Computed values

Ba3Cr4Mn2As6 (I4/mmm)
functional: DFT-PBE
net moment: 0.00 μB/atom

orthorhombic intermetallic MgTlBi (Pnma)
functional: r²SCAN+rVV10
net moment: 0.00 μB/atom

rhombohedral SrAc2O4 (strontium actinium oxide) (R-3m)
functional: DFT-r2SCAN
net moment: 0.00 μB/atom

Cs2K3AgAs2 (R3m)
functional: r²SCAN+rVV10
net moment: 0.00 μB/atom